Crystal	Space group	Theory	Result
Mn2NiNb2O8	C2/c	r2SCAN	maximum atom-resolved spin moment 4.460 Bohr magnetons
K2Na2OI2	I4/mmm	PBEsol	average volume per atom 30 Å^3/atom